Calculated properties

GGA-PBEsol run on La2ScAlO6 [I4/m, tetragonal] finished: theoretical Eg^dir = 3.454 eV
r²SCAN run on WCoPt2 [I4/mmm, tetragonal], opposite spins on successive (101) layers finished: N(E) within ~0.4 eV of EF = 0.735 states/eV per atom, largest local spin magnetic moment μ_spin = 1.613 μB
HSE06 run on MnAsS4 [C2/m, monoclinic], ↑↑ spin arrangement finished: largest local spin magnetic moment μ_spin = 3.174 μB
PBEsol+DMFT run on V2Sn3Te10 [C2/m, monoclinic] finished: largest long-lived d-shell local moment in the paramagnetic state = 1.689 μB, largest instantaneous d-electron local moment = 2.389 μB, quasiparticle mass enhancement 1/Z = 2.308
LDA run on NbMoSe5 [P2_1/m, monoclinic], with the lattice vectors of NbCrSe5 finished: theoretical band gap Eg = 0.00 eV
GGA-PBEsol run on ZnMoO3 [R3c, rhombohedral] finished: min. optical phonon freq. at Γ (imag. as negative) = 24.77 cm^-1
r²SCAN run on Ag2ScAlSTe3 [P1] finished: hole eff. mass (directional harmonic avg.) = 0.719 m₀
HISS run on IrCu4Ag [P3m1], +3% uniaxial strain along [11-20] finished: theoretical band gap Eg = 0.00 eV
LDA run on CuAg5Sn2 [Pm, monoclinic], -1.5% axial strain in the [001] direction finished: N(E) within ~0.2 eV of EF = 0.273 states/eV per atom
HSEsol+SOC run on CaAg6Ga2 [P4/mmm, tetragonal] (remark: doubtful: the k-mesh, or the interpolation on it, may be too coarse) finished: N(E) within ~0.2 eV of EF = 0.241 states/eV per atom
GGA-PBEsol run on Mn2IrAl2B2 [Cmmm, orthorhombic] finished: total magnetic moment per atom = 0.14 μB/atom
HSE06 run on Cd2ZnSSe2 [Cmc21], +1.2% uniaxial strain along [100] finished: longest Se bond length in the first coordination shell = 2.664 Å, average lateral strain = -0.406 %
r²SCAN run on LaCu2BiS4 [P2/m, monoclinic] finished: mass density = 5.964 g/cm3, mean NN distance = 2.587 Å, unit cell dimension a = 6.647 Å, b-axis length = 3.869 Å, lattice parameter c = 7.306 Å, angle β between the conventional lattice vectors a and c = 116.6 °
r2SCAN+D3(BJ) run on In2SeS [P-6m2], -1% biaxial strain in the (0001) plane finished: (0001) out-of-plane strain = 0.685 %
HSE12s run on A15 Nb3Sn [Pm-3n], -3% biaxial strain in the (110) plane (remark: doubtful: the cells may differ in a second way, such as a distortion that only some of them made, so their differences needn't come from the stated change) finished: N(E) within ~0.2 eV of EF = 0.865 states/eV per atom
HSE06 run on Gd2MoO2 [I4/mmm] finished: largest local spin magnetic moment μ_spin = 6.865 μB